Calculated properties

tetragonal Mg-Ni compound Mg₂Ni (I4/mcm) / LDA (VWN) (remark: doubtful: it includes the strain energy of another functional's geometry) / relative energy vs. the P6222 polymorph 3.36 meV/atom
α-tungsten disilicide / PBE (remark: doubtful: it includes the strain energy of another functional's geometry) / relative energy vs. the P6222 polymorph -67.06 meV/atom
fluorite-type silica / r2SCAN / relative energy vs. the P6222 polymorph 1335 meV/atom
trigonal TiO₂ (titanium dioxide) (P3₁21) / PBE / relative energy vs. the P6222 polymorph 0.02 meV/atom
rutile germania (P4₂/mnm) / r2SCAN (remark: doubtful: it includes the strain energy of another functional's geometry) / relative energy vs. the P6222 polymorph -194.8 meV/atom